{"formula": "NaBeZn3P3", "sg": "Cm", "xc": "HSE06", "remark": "doubtful: it includes the strain energy of another functional's geometry", "ΔH_mix relative to NaBe4P3 (R-3m) and NaZn4P3 (R-3m) [meV per atom]": 43.27}